Simulation summary

GGA-PBEsol gives aluminum at the Σ5 (310)[001] symmetric tilt grain boundary in bcc molybdenum (one solute atom per 0.78 nm²) (remark: only its sign in r2SCAN was checked against measurements) a Rice-Wang change in the work of separation per solute atom (negative if embrittling) (solute at its most stable site on either fracture surface) of -1.14 eV.